Calculated properties

When a substitutional C atom next to a substitutional N atom (C_Si–N_Si) in elemental silicon-I (charge 0, spin 1/2, about C3v symmetry, nucleus: Si with 4 Si at 2.35 to 2.36 Å, 6.14 Å from the atom with the most spin, mean of 3 alike) is calculated with HSE06 (remark: sensitive to the k-mesh), the integrated spin magnetization in the atom's Voronoi volume is 0.006 electrons, the integrated s spin density inside the atomic PAW sphere is 0.001 electrons and the site-projected net spin of p character (PAW sphere) is 0.003 electrons.
When the elementary step CH3CH2CH2CH3* → CH3CH2CH2CH2* + H* at the N/Ti-terminated (100) surface of TiN is calculated with harmonic transition-state theory on RPBE//rev-vdW-DF2 (remark: the reactant is unbound in this method, so this means little), the lg(k_fwd/s⁻¹) at 200 °C is -5.4, the lg(k_fwd/s⁻¹) at 300 °C is -2.5 and the lg(k_fwd/s⁻¹) at 400 °C is -0.4.
When CHCHO adsorbed on Co(0001) is calculated with r²SCAN+rVV10//rev-vdW-DF2 (remark: the same calculation in rev-vdW-DF2 missed its lab check), the formation energy (gas-phase references: CH4, H2O, H2) is 2.35 eV.
We ran RPBE//rev-vdW-DF2 on Co(Me-amd) adsorbed on Co/Si-terminated CoSi2(110) (Me-amd: N,N'-dimethylacetamidinate) (remark: the same calculation in rev-vdW-DF2 missed its lab check) and found that its formation energy (reference phases: Co(s), CH4(g), NH3(g), H2(g)) is 3.94 eV.
When an O atom (neighbours Zn at 1.94 Å (which has 4 O), Ga at 1.95 Å (5 O), Zn at 2.04 Å (4 O), In at 2.17 Å (5 O)) in amorphous InGaZnO4 with a low mass density of 5.24 g cm⁻³ (defect-free, melt-quenched sample 2, broadened by 1 eV, energy scale aligned to the experimental peak of ZnO) is calculated with r²SCAN with half a core hole (remark: not checked against measurements; a learned potential made the glass), the absolute height of the 1st of 2 peaks in the oxygen K-edge absorption spectrum is 0.95 Mb and the peak absorption cross section at the oxygen K edge (2nd peak out of 2) is 1.28 Mb.
When SiH3N(C(CH3)(NCH3))(CH3) adsorbed on a nickel/silicon-terminated NiSi(111) slab is calculated with rev-vdW-DF2 (remark: this method missed its lab check; some starts fell apart, so it may be short-lived), the E_ads (negative if bound) is -2.37 eV and the formation energy relative to CH4(g), NH3(g), SiH4(g) and H2(g) is 1.90 eV.
When C-site B next to an O interstitial defect (B_C–O_i) in 4H-carborundum in P6_3mc (4H host, nearly Cs-symmetric S = 1/2 center at the carbon k site, net charge +2) is calculated with HSE06, the total spin-up minus spin-down population of the B atoms is 0.28 electrons, the total spin-up minus spin-down population of the C atoms is 0.35 electrons, the total spin-up minus spin-down population of the O atoms is 0.12 electrons and the total spin-up minus spin-down population of the Si atoms is 0.25 electrons.
When gaseous FNO (name: nitrosyl fluoride) is calculated with ωB97X-D3(BJ), the harmonic normal-mode frequency no. 1 of 3 counted from the lowest is 576 cm^-1, the harmonic normal-mode frequency no. 2 of 3 counted from the lowest is 826 cm^-1 and the harmonic normal-mode frequency no. 3 of 3 counted from the lowest is 1962 cm^-1.
We ran r2SCAN on a Zn atom (bonded to 4 O at 1.95 to 2.05 Å) (the higher in coupling of 2 such) in amorphous oxide of In and Zn in the atomic ratio 1:3 (pristine, quenched model 4) (remark: such values missed their lab check; a learned potential made the glass) and found that its ⁶⁷Zn C_Q is 18.7 MHz and its electric-field-gradient (EFG) asymmetry η is 0.80.
When adsorbed cyclic CH(CH3)CH2CH2CH2CH2 on the Al3Sc(111) surface exposing both Al and Sc is calculated with rev-vdW-DF2, the d_max(C-C) within the adsorbate is 1.55 Å.
When a shorted capacitor of wurtzite AlN (0001) between Pt(110) electrodes (8 cation planes thick, fcc Pt strained to fit the film, abrupt single-domain model) is calculated with PBEsol on r²SCAN+rVV10 geometries (remark: not checked against measurements; an electrode reconstructed), the electric field in the film perpendicular to the interfaces (positive in the polarisation direction) is -0.8 MV/cm.
When gas-phase dissociative attachment (e + GaCl2(OH) → OH + GaCl2⁻) is calculated with CCSD(T)//ωB97X-D3(BJ) (remark: not checked against measurements), the thermochemical threshold at 0 K is 1.25 eV.
We ran LDA on r²SCAN+rVV10 geometries on Al in place of Hf paired with a vacancy of O at the 180° domain wall on (100) in polar orthorhombic (Pca21) HfO2 (with the tetragonal pattern reversed and the polar layers in register, charge +1, defect at (0, 0, 0) and (-0.25, -0.25, -0.25) of the non-polar parent's cell, 3-fold O site, one defect per 51 Å² of wall, wall moving with oxygen crossing the cation plane) (remark: not checked against measurements) and found that its domain-wall propagation barrier in the absence of the defect, at equal wall area is 0.124 eV.
We ran ωB97M-V/SMD//B3LYP-D4 on the first intermediate in the aqueous cleavage of the Si-N bond of Si(CH2SiH3)(OH)2-NHSiH3 (a cluster model of SiCN) by F⁻ (3 further explicit waters, etchant at 1 mol/L, associative path; at this point: adduct) and found that its WBI(Si–N_leaving) is 0.71, its charge of the central Si in Knizia's intrinsic atomic orbital scheme is 1.76 e, its IAO partial charge of the leaving nitrogen atom is -1.16 e and its Wiberg bond order of the new Si–F bond is 0.41.
When CH3 adsorbed on Rh(111) is calculated with detailed balance with unit sticking on r²SCAN+rVV10//rev-vdW-DF2 (remark: the same calculation in rev-vdW-DF2 missed its lab check on binding energies; the slab's lower magnetic state isn't used), the common logarithm of the desorption rate coefficient k_des in s⁻¹ at 200 °C is -5.7, the common logarithm of the desorption rate coefficient k_des in s⁻¹ at 300 °C is -1.8 and the common logarithm of the desorption rate coefficient k_des in s⁻¹ at 400 °C is 0.8.
We ran transition-state theory on rev-vdW-DF2//r²SCAN+rVV10 on the reaction Hf(NMe2)4 → Hf(NMe2)3* + NMe2* (Hf(NMe2)4 = tetrakis(dimethylamido)hafnium) at a full inhibitor layer of trimethoxy(propyl)silane (bound by Si(nPr)(OMe)3 → SiC5H13O2* + CH2O* + ½ H2; 2.0 per nm²) on bare W(110) surface (supercell area 1.48 nm², p_gas = 10 Pa) (remark: not checked against measurements; the inhibitors move aside, over an unknown barrier; the product can fall back, so it assumes a further step that takes 1 s; with estimated vibrations) and found that its log₁₀ of the net reaction rate per surface site (s⁻¹) at 150 °C, side reactions ignored is -21.9, its log₁₀ of the net reaction rate per surface site (s⁻¹) at 250 °C, side reactions ignored is -21.5 and its log₁₀ of the net reaction rate per surface site (s⁻¹) at 350 °C, side reactions ignored is -21.1.
When gaseous ScI (name: scandium monoiodide) is calculated with binary-encounter-Bethe (BEB) theory on Hartree-Fock orbitals with an ωB97M-V threshold (remark: not checked against measurements; Hartree-Fock's electronic state may differ from DFT's; a ground state's spin is unsure), the peak total electron-impact ionisation cross-section is 10.7 Å² and the electron energy at the peak of the ionisation cross section is 47 eV.
We ran r²SCAN-D4/SMD//B3LYP-D4 on the aqueous cleavage of the Si-C bond of Si(CH3)3-CH3 (a cluster model of a low-k organosilicate) by OH⁻ (3 further explicit waters, etchant at 1 mol/L, direct path with no adduct) (remark: this method missed its lab check) and found that its ΔG_RC relative to isolated reactants (T = 25 °C) is 27.0 kJ mol⁻¹, its Gibbs energy of the transition state relative to the separated reactants (Si-O forms, Si-C breaks and 2 H transfers, 25 °C) is 172.6 kJ/mol and its free energy of the product complex with respect to the isolated reactants at 25 °C is -83.5 kJ mol⁻¹.
We ran HSE06 on Li4RhH4 in I4/m (r2SCAN lattice parameters and atomic positions) and found that its a-axis ρ₀λ figure of merit in the constant-mean-free-path approximation is 27.2 ×10⁻¹⁶ Ω m², its ρ₀λ product along c (constant mean free path approximation) is 14.7 ×10⁻¹⁶ Ω m² and its ratio λ/⟨σ⟩ of mean free path to direction-averaged conductivity (constant λ) is 21.2 ×10⁻¹⁶ Ω m².
When AlMe2Cl adsorbed on bare tetragonal SrTiO3(001), TiO2-ended (coverage 0.83 per nm², reacted: split into AlCH3 (on O and Sr), CH3 (on Ti) and Cl (on Ti), 1 Al-C and 1 Al-Cl bonds opened) is calculated with HSE06-D3//r²SCAN+rVV10 (remark: not checked against measurements; the real surface's reconstruction is left out; counts from the monomer, though the vapour can be largely dimers; other products may be lower), the reactive adsorption energy from the gas (negative if exothermic) is -3.76 eV.
We ran CCSD(T)//PBE0-D3(BJ) on the gas-phase reaction AlMe2(NEtMe) → AlMe(NEtMe) + Me (remark: not checked against measurements) and found that its bond dissociation energy at 298 K (as an enthalpy) is 347.2 kJ mol⁻¹.
We ran r²SCAN with HSE06 band edges on a Na interstitial defect (Na_i) in rutile titania (at the chemical-potential limit giving the lowest formation energy, Δμ(Na) = -1.44 eV (elemental reference)) (remark: a lower state may be missing; not checked against measurements) and found that its E_form at the VBM (q = +1) is -0.51 eV and its formation energy (E_F = E_g/2) is 1.18 eV.
When the reaction Al-O + H2O → Al-OH + H-O of one molecule with one Al-O bond in Al3O3N glass (mean of representative bonds, n = 3) is calculated with PBE0-D3(BJ) on r²SCAN+rVV10 geometries (remark: the same calculation in r2SCAN+rVV10 missed its lab check on reaction energies; a learned potential made the glass; the search is unsure in glasses with a metal; many such bonds gave no path; at some sites the attacked bond doesn't fully break; at some sites it includes a lasting rearrangement of the glass), the reaction energy relative to the gas-phase molecule and the pristine glass (negative = exothermic) is 0.77 eV.
We ran ωB97X-D3(BJ) on gaseous SiPhF3⁺ (doublet, cation of: trifluoro(phenyl)silane) and found that its Hirshfeld charge on Si is 0.64 e, its Hirshfeld charge on the phenyl ligand is 0.84 e, its partial charge per F atom (Hirshfeld) is -0.16 e, its Hirshfeld spin on Si is 0.00, its Hirshfeld spin population on the phenyl ligand is 1 and its Hirshfeld N_α − N_β for each F atom is 0.00.
When the reaction O-MoCl4* + NH3 → O-MoCl3(NH2)* + HCl (co-reactant's ligand exchange; following O-H* + MoCl5 → O-MoCl4* + HCl; the grafted Mo is bonded to one O of the surface) on α-cristobalite SiO2(101) with 4.9 single silanols per nm² (1.63 nm² cell) is calculated with r²SCAN+rVV10 (remark: this method missed its lab check on barriers), the barrier height referenced to the adsorbed state is 1.55 eV, the relative energy of the transition state (zero = separated reactants) is 0.03 eV, the reverse activation barrier measured from the adsorbed final state is 0.21 eV and the energetic span δE, max(E_j − E_i) with state j after state i, desorption included is 1.87 eV.
When the elementary step Me-amd_ads + CH3OH_ads → HMe-amd_ads + CH3O_ads on the (0001) facet of Ru (HMe-amd: N,N'-dimethylacetamidine, Me-amd: N,N'-dimethylacetamidinate) is calculated with optB88-vdW//rev-vdW-DF2 (remark: not checked against measurements), the ΔE_rxn (species adsorbed separately) is -0.29 eV.
We ran HSE06 on r²SCAN geometries on an O atom (bonded to 2 In, 1 Ga and 1 Zn; to 1 In, 1 Ga and 2 Zn without the defect; 2.93 Å from the defect) at an O vacancy (charge 0; the missing O was bonded to 2 In and 1 Ga; nearest metals In at 1.5 Å, In at 1.6 Å, Ga at 2.9 Å, Ga at 3.1 Å and In at 3.4 Å) in amorphous In-Ga-Zn oxide (In:Ga:Zn = 3:1:2) (remark: such values missed their lab check; a learned potential made the glass; it may ionize in a larger cell; includes a lasting rearrangement of the glass) and found that its ¹⁷O QCC (C_Q) is -2.17 MHz.
We ran r²SCAN+rVV10 on an O atom (bonded to 2 H, and to Mg of the surface; donating an H bond to O) of intact adsorbed H2O on clean (100) surface of MgO (coverage 0.71 × 10¹⁴ cm⁻²) and found that its length of the shortest oxygen–hydrogen bond is 0.96 Å, its d_max(O–H) is 1.00 Å, its adsorbate–surface O–Mg bond length is 2.19 Å, its H···O hydrogen-bond length (as donor) is 1.76 Å and its height relative to the topmost heavy atom of the surface before adsorption is 2.2 Å.
We ran CCSD(T)//ωB97X-D3(BJ) on the gas-phase ion-pair formation e⁻ + SiH2(NMe3) → SiH(NMe3)⁺ + H⁻ + e⁻ (remark: not checked against measurements) and found that its thermochemical threshold at 0 K is 8.52 eV.
When the reaction Rh(Me-amd)(CO)2* → Rh(Me-amd)(CO)* + CO* on Si-terminated MnP-type RhSi(011) (axes b < a < c) (Me-amd: N,N'-dimethylacetamidinate) is calculated with harmonic transition-state theory on optB88-vdW//rev-vdW-DF2 (remark: the same calculation in rev-vdW-DF2 missed its lab check on barriers; the saddle has no imaginary mode on a rigid slab), the lg(k_fwd/s⁻¹) at 200 °C is 5.6, the lg(k_fwd/s⁻¹) at 300 °C is 6.9, the lg(k_fwd/s⁻¹) at 400 °C is 7.8, the common logarithm of the rate constant of the back reaction in s⁻¹ per site, at 300 °C and unit coverages is 5.0 and the log10 of the reaction probability per incident gas molecule at 300 °C is 0.0.
We ran r²SCAN+rVV10//rev-vdW-DF2 on the cyclo[CH(SiH)CHCHCHCH](ad) → C5H5(ad) + SiH(ad) reaction on the Si termination of TiSi(210) (unit cell with b < c < a) (remark: not checked against measurements) and found that its ΔE_rxn (species adsorbed separately) is -0.27 eV.
We ran PBE0-D3(BJ) on the gas-phase reaction GeMe3(CH2tBu) → GeMe3 + CH2tBu and found that its bond dissociation energy at 298 K (as an enthalpy) is 310.5 kJ mol⁻¹ and its reaction entropy at 298 K and 1 bar is 200 J/(mol K).